Calculated properties

At the SevenNet-l3i5 (machine-learned potential) level, B20 PtAl (at 12 GPa) shows a cell volume per atom of 14 Å³ per atom. According to PET-OMat-S (machine-learned potential), LuYCo4 in F-43m has a cell volume per atom of 15 Å³ per atom.